| formula | symmetry | system | functional | remark | result |
|---|---|---|---|---|---|
| NiAuSn6 | C2/m | (100) surface, 9.4 Å film | HSE06 | doubtful: it includes the strain energy of another functional's geometry | surface energy γ 0.54 J/m^2 |
| cubic MgFeIr2 | Fm-3m | (110) surface plane, 8.5 Å thick film | rVV10 | - | near-Fermi-level density of states (DOS, window half-width ≈ 0.2 eV) 0.985 states/eV per atom; spin polarization ratio near the Fermi energy 10.80 %; largest atomic spin magnetic moment 2.964 Bohr magnetons; magnetocrystalline anisotropy energy E_MCA (positive favors an easy axis) 1.166 meV atom⁻¹; magnetocrystalline anisotropy energy per unit film area (positive for an easy axis) 11.21 mJ/m²; orbital moment m_orb of the most strongly magnetic element 0.146 Bohr magnetons |
| tetragonal Ca2RhPd3Ge4 | P-4m2 | neutral Rh vacancy, supercell of 40 atoms | r2SCAN | - | near-Fermi-level density of states (DOS, window half-width ≈ 0.4 eV) 0.438 states/eV per atom |
| 2H-BaNiO3 | P63/mmc | Cd substituting for Ni, 1 in 6 | r2SCAN | - | net spin magnetic moment per cell 2 Bohr magnetons; largest atomic spin magnetic moment 0.280 Bohr magnetons |